Computed values

In the lab, CZr (Fm-3m) shows a shear modulus of 173 GPa (face-centred cubic), a Young's modulus of 400 GPa (B1), a Poisson's ratio of 0.191, a C11 of 472 GPa (cubic, single crystal, 298 K) and a C12 of 99 GPa (rock salt, single crystal). At the BLYP level, rock-salt CZr shows an isotropic shear modulus of 152 GPa, an isotropic Young's modulus of 366 GPa, an isotropic Poisson's ratio of 0.206, an elastic constant C11 of 413 GPa, an elastic constant C12 of 104 GPa and an elastic constant C13 of 104 GPa.

Experiment gives F2Mg (P42/mnm) a band gap of 12.0 eV. At the evGW0 level, tetragonal F2Mg (on the r2SCAN structure) shows a calculated band gap of 13.12 eV.